Computed values

rock-salt SeY was studied in DFT-r2SCAN, where its mass per unit volume equals 5.85 g/cc, its energy relative to competing phases equals -28 meV atom⁻¹ and its DOS at the Fermi level equals 0.49 per eV per atom.